We ran r2SCAN on YZrGa4 [I-4m2] and found that its number of 4p electrons per gallium atom in filled states is 2.4 and its gallium 4p band centre (filled states only, Fermi level at zero) is -3.23 eV.
When Y5La3Se8 [R-3m] is calculated with r2SCAN+rVV10, the worst-axis ρ_0λ is 13.9 ×10⁻¹⁶ Ω m².
When V2HfCaO8 [I-4m2] is calculated with HSE06, the calculated lowest direct bandgap is 4.09 eV, the calculated band gap including spin-orbit coupling is 4.09 eV and the calculated E_g^dir (with SOC) is 4.09 eV.
We ran r2SCAN on Zn7PdCa2 [P-4m2] and found that its V_zz(Ca) is 0.51 ×10²¹ V/m², its Ca-site field-gradient asymmetry parameter is 0.48, its abs(C_Q) for Ca is 0.507 MHz, its highest pure quadrupole resonance frequency of calcium is 0.106 MHz, its V_zz(Pd) is 1.00 ×10²¹ V/m² and its Pd-site field-gradient asymmetry parameter is 0.00.
When Mg2GaNbN4 [Pmn21] is calculated with r2SCAN, the band gap pressure coefficient is 18.4 meV/GPa, the calculated hydrostatic deformation potential of the gap (dE_g/dlnV) is -2.67 eV, the calculated change in the smallest direct energy gap per unit volumetric strain is -2.62 eV and the hydrostatic bulk modulus is 145 GPa.
We ran r2SCAN on Ba2Ir3InSn4 [P-4m2] and found that its formation energy per atom is -0.44 eV/atom.
When Nb2Sr4O9 [P6_3/m] is calculated with r2SCAN, the elastic shear modulus is 43.4 GPa, the elastic modulus is 113 GPa, the ν is 0.30, the crystal density is 4.80 g cm⁻³, the hydrostatic bulk modulus is 90.1 GPa and the universal anisotropy index A^U is 0.18.
We ran r2SCAN on ordered BaHf0.5Zr0.5N2 [P4mm] and found that its first-neighbor distance r(Hf–N) is 1.98 Å, its first-neighbor distance r(Zr–N) is 1.99 Å and its first-neighbor distance r(Ba–N) is 2.73 Å.
We ran r2SCAN+U on Ba4Nb3VO12 [Im-3m] and found that its R at λ = 450 nm is 8 %, its R at λ = 550 nm is 4 %, its R at λ = 633 nm is 13 % and its R at λ = 650 nm is 13 %.
When CuThSi [P-6m2] is calculated with r2SCAN, the imaginary part of the interband dielectric function at 0.5 eV is 0.77, the imaginary part of the interband dielectric function at 0.75 eV is 7.7, the imaginary part of the interband dielectric function at 1 eV is 22, the imaginary part of the interband dielectric function at 1.25 eV is 34, the imaginary part of the interband dielectric function at 1.5 eV is 25 and the imaginary part of the interband dielectric function at 2 eV is 19.
In the lab, Pb2Al0.5Sb1.5O6.5 (alloy, cubic, Fd-3m) shows a density of 8.45 g/cm³ (powder, calculated from X-ray cell). We ran r2SCAN on AlPb4Sb3O13 [R3m] and found that its energy above the convex hull is 0.0 meV per atom, its cohesive energy per atom is 4.55 eV/atom, its crystal density is 8.38 g cm⁻³ and its SOC-corrected formation energy is -1.651 eV/atom.
We ran r2SCAN+rVV10 on Sb3Te2S [P-3m1] and found that its elastic shear modulus is 19.6 GPa, its elastic modulus is 48.7 GPa, its ν is 0.24, its crystal density is 5.96 g cm⁻³, its hydrostatic bulk modulus is 25.9 GPa and its universal anisotropy index A^U is 2.6.